crystal & system & functional & remark & result \\
\hline
Ru(0001) (clean surface) & reaction [C4H7O2]* + Ru(EtCp)2 → EtCp* + [C4H7O2]Ru(EtCp)* (Ru(EtCp)2 = bis(ethylcyclopentadienyl)ruthenium) at a full inhibitor layer of butanoic acid (bound by nPrCOOH → C4H7O2* + ½ H2; 6.3 per nm²), A = 1.57 nm², P = 10 Pa & transition-state theory on r²SCAN+rVV10 & not checked against measurements; a structure isn't fully relaxed; a surface atom is drawn up, over an unknown barrier; from a constrained structure, not a true saddle; the final products' energy is unknown; with estimated vibrations & log10(net TOF / s⁻¹) at 150 °C, without competing reactions -129.0; log10(net TOF / s⁻¹) at 250 °C, without competing reactions -104.7; log10(net TOF / s⁻¹) at 350 °C, without competing reactions -88.1 \\
a-InGaZnO$_4$ at a low density of 5.24 g/cm³ & Ga atom (neighbours O at 1.84, 1.86 and 1.89 Å; H at 1.53 Å; nearest metal Zn at 2.85 Å; 1.53 Å from the defect) at an O vacancy holding one H (charge -1; as H on metal; the missing O was bonded to 2 In and 1 Ga; nearest metals In at 1.6 Å, In at 2.0 Å, In at 2.9 Å, In at 3.5 Å and Ga at 3.5 Å) & LAK on r²SCAN geometries & such values missed their lab check; a learned potential made the glass; metals trap two of the electrons, and in HSE06 such forms are almost never as stable as charge +1 & ⁷¹Ga quadrupolar coupling constant C_Q -26.9 MHz; electric field gradient asymmetry parameter 0.09 \\
interstitial H in amorphous In-Ga-Zn oxide (In:Ga:Zn = 3:2:1) & - & HISS & a learned potential made the glass; not checked against measurements & between-sample standard deviation of the +1/-1 thermodynamic transition level, with each charge state at its energetically most favorable site and the -1 state restricted to the hydride 0.14 eV \\
free-standing HfO$_2$ slab (parent phase: antipolar orthorhombic Pbca, orientation: (100), cation layers: 6) & reference cell for hkl: 10.0 × 5.2 × 5.0 Å, adsorbate loading per face: 2 HCl per 26 Å² & r²SCAN+rVV10 & not checked against measurements & distance between cation planes 1 and 2, counting inward from the surface (average of top and bottom faces) 2.287 Å; distance between cation planes 2 and 3, counting inward from the surface (average of top and bottom faces) 2.685 Å; distance between cation planes 3 and 4, counting inward from the surface (average of top and bottom faces) 2.299 Å \\
dried amorphous SiO2, with strained, exposed Si and 1.4 free OH per nm² & surface Si atom (bonded to 3 O, and to N of the adsorbate; 1.4 Å below the adsorbate-free surface's top heavy atom) beside reacted Mo(NMe2)4 (split into C6H18MoN3 (on O) and C2H6N (on Si)), coverage 0.69 per nm² & r²SCAN ΔSCF on r²SCAN+rVV10 geometries & its lab check passed, but had no case like this; one small patch, and a learned potential made the glass; the surface is metastable, as it has a lower form; other products may be lower; less sure, as electrons probably drifted into a level that the hole pulls down & binding energy E$_b$ of the silicon 2p3/2 level with respect to the vacuum level of the surface without adsorbates (calibrated to one measured line) 108.18 eV; binding energy offset of the silicon 2p3/2 photoemission peak from the substrate's own peak -0.64 eV; Si 2p3/2 final-state shift vs. the substrate line -0.29 eV \\
4H-SiC(0001), with one OH on each top Si atom & tricarbonyl(trimethylenemethane)ruthenium adsorbed, 0.98 nm² cell & r²SCAN+rVV10 & on the hexagonally stacked one of this polytype's two terraces & shortest O–H distance between the molecule and the surface (O in the molecule, H in the surface) 2.35 Å; adsorbate net charge from Bader analysis 0.00 e \\
reaction chain-C6* → CCCCC* + C* on Al/Sc-terminated Al3Sc(111) & chain-C6: a chain of bare carbon atoms & r²SCAN+rVV10//rev-vdW-DF2 & the same calculation in rev-vdW-DF2 missed its lab check; the surface itself rearranges & E$_a$ from the adsorbed reactant 1.45 eV \\
wurtzite Al$_{0.67}$Sc$_{0.33}$N alloyed with Ga at 16.7% of the cation sites & (0001) film, ε$_{xx}$ = ε$_{yy}$ = 0%, single SQS cell (Al$_{24}$Sc$_{16}$Ga$_8$N$_{48}$) & r²SCAN+rVV10 & - & effective number of nearest neighbors of N 3.8; mean bond length of nitrogen atoms 1.956 Å \\